Calculated properties

In3SiCN3 [Pm] by r2SCAN => avg. NN distance at the In site (4 neighbors) 2.171 Å
CuZnInSe3 [Cm] by r2SCAN => avg. NN distance at the In site (4 neighbors) 2.612 Å
NaCd2InSe3S [Cm] by r2SCAN => avg. NN distance at the In site (4 neighbors) 2.563 Å
InGaP2O8 [C2] by HSE06 => avg. NN distance at the In site (4 neighbors) 2.026 Å
CuCdInS3 [Cm] by HSE06 => avg. NN distance at the In site (4 neighbors) 2.483 Å
SrIn2O4 [C2] by r2SCAN => avg. NN distance at the In site (4 neighbors) 2.121 Å
In2PAs [P21/m] by r2SCAN => avg. NN distance at the In site (4 neighbors) 2.674 Å
AlIn3SbAs3 [Pm] by r2SCAN => avg. NN distance at the In site (4 neighbors) 2.693 Å